Task: estimate the r2SCAN+rVV10 result for chalcopyrite-type ZnSiP<sub>2</sub>.
Answer: net magnetic moment 0.0 μB/atom

Q: What does HSEsol give for cubic spinel ZnAl<sub>2</sub>S<sub>4</sub>?
A: The net magnetic moment is 0.0 μB/atom.

Task: estimate the r2SCAN result for ThMgAu<sub>2</sub>Al (P4/nmm).
Answer: net magnetic moment 0.0 μB/atom

Q: What does r2SCAN give for HfPSe (P4/nmm)?
A: The net magnetic moment is 0.0 μB/atom.

Q: What does r2SCAN give for Mo$_{6}$Ta$_{3}$CsSi$_{18}$N$_{36}$ (P$\bar{6}$m2, #187)?
A: The net magnetic moment is 0.0 μB/atom.

Q: What does r2SCAN give for Ti<sub>3</sub>AlGeSi<sub>4</sub> (Cmc2<sub>1</sub>)?
A: The net magnetic moment is 0.0 μB/atom.

Experiment gives Co2TiSi (phase not stated) a saturation moment per atom of 0.49 μB (at 4.2 or 5 K).
Task: estimate the r2SCAN result for Co<sub>2</sub>TiSi (P6<sub>3</sub>/mmc).
Answer: net magnetic moment 0.0 μB/atom

Task: estimate the r2SCAN result for ordered Sn<sub>0.5</sub>Ge<sub>0.5</sub>O<sub>2</sub> (P2<sub>1</sub>/c).
Answer: net magnetic moment 0.0 μB/atom

Q: What does r2SCAN give for Rb<sub>3</sub>MnRh<sub>2</sub>Sn<sub>5</sub>O<sub>16</sub> (P-1)?
A: The net magnetic moment is 0.0 μB/atom.

Task: estimate the HSEsol result for Mg<sub>3</sub>MoO<sub>6</sub> (R-3).
Answer: net magnetic moment 0.0 μB/atom

Q: What does r2SCAN give for NiTcSi14N32 (P-1)?
A: The net magnetic moment is 0.0 μB/atom.

Q: What does r2SCAN give for Na2Si6O13 (P21)?
A: The net magnetic moment is 0.0 μB/atom.